Task: estimate the rSCAN result for NbRu5CoAl5 [I-4m2, no. 119] (remark: doubtful: it includes the strain energy of another functional's geometry).
Answer: formation energy per atom -0.68 eV/atom